Simulation summary

Sn$_{2}$MgSe$_{2}$Te in No. 156 was studied in PET-OMAD-S (machine-learned potential), where its compression modulus equals 49 GPa.
GaNi$_{2}$Cu$_{2}$Zr in No. 44 (under biaxial strain of -1% in the (001) plane) was studied in HSE12, where its calculated band gap equals 0.00 eV.
Within r²SCAN, In$_{2}$Cu$_{2}$Sb in No. 164 is found to have a lowest zone-center optical phonon frequency (negative if imaginary) of 72.82 1/cm.
Within PET-OMAD-S+D3(BJ) (machine-learned potential), SiBiSe$_{3}$ in No. 162 is found to have a volume of 24.8 Å³/atom.